Calculated properties

According to r2SCAN, Au2SrO4 (I4_1/a) has a share of the lattice thermal conductivity that is tunnelling between modes at 300 K by the Boltzmann equation in r2SCAN of 1 %, a ratio of the best direction's lattice thermal conductivity to the worst's at 300 K by the Boltzmann equation in r2SCAN of 1.23, a lattice thermal conductivity in its worst direction at 300 K by the Boltzmann equation in r2SCAN of 13.65 W/(m K), a mean width of the phonons, as a share of their frequency, in r2SCAN at 300 K of 0.9 %, a lattice thermal conductivity in its best direction at 300 K by the Boltzmann equation in r2SCAN of 16.79 W/(m K) and a free path beyond which half of the heat is carried at 300 K by the Boltzmann equation in r2SCAN of 83.0 nm.
At the r2SCAN level, Sr3Co(CN)3 (P63/m) shows a share of the lattice thermal conductivity that is tunnelling between modes at 300 K by the Boltzmann equation in r2SCAN of 12 %, a ratio of the lattice thermal conductivity in r2SCAN at 300 K in the best direction to that in the worst of 1.9, a lattice thermal conductivity in r2SCAN at 300 K in the worst direction of 1.73 W/(m K), a lattice thermal conductivity in its best direction at 300 K by the Boltzmann equation in r2SCAN of 3.29 W/(m K), a mean lattice thermal conductivity with one isotope of each element at 300 K by the Boltzmann equation in r2SCAN of 2.26 W/(m K) and a share of the heat-carrying phonons' scattering that is by four-phonon collisions at 300 K by the Boltzmann equation in r2SCAN of 29 %.
According to Boltzmann equation in r2SCAN, GaScZn3O6 (R3m) has a share of the lattice thermal conductivity that is tunnelling between modes at 300 K by the Boltzmann equation in r2SCAN of 2 %, a mean lattice thermal conductivity at 300 K by the Boltzmann equation in r2SCAN of 18.97 W/(m K), a ratio of the best direction's lattice thermal conductivity to the worst's at 300 K by the Boltzmann equation in r2SCAN of 2.44, a lattice thermal conductivity in its worst direction at 300 K by the Boltzmann equation in r2SCAN of 9.69 W/(m K), a mean width of the phonons, as a share of their frequency, at 300 K by the Boltzmann equation in r2SCAN of 1.4 % and a lattice thermal conductivity in r2SCAN at 300 K in grains of 20 nm of 6.1 W/(m K).
At the Boltzmann equation in r2SCAN level, Ruddlesden-Popper Al2La2SrO7 (I4/mmm) shows a share of the lattice thermal conductivity that is tunnelling between modes at 300 K by the Boltzmann equation in r2SCAN of 8 %, a mean lattice thermal conductivity at 300 K by the Boltzmann equation in r2SCAN of 8.37 W/(m K), a ratio of the best direction's lattice thermal conductivity to the worst's at 300 K by the Boltzmann equation in r2SCAN of 1.38, a lattice thermal conductivity in its worst direction at 300 K by the Boltzmann equation in r2SCAN of 6.66 W/(m K), a mean width of the phonons, as a share of their frequency, at 300 K by the Boltzmann equation in r2SCAN of 2.1 % and a lattice thermal conductivity in r2SCAN at 300 K in grains of 20 nm of 4.5 W/(m K).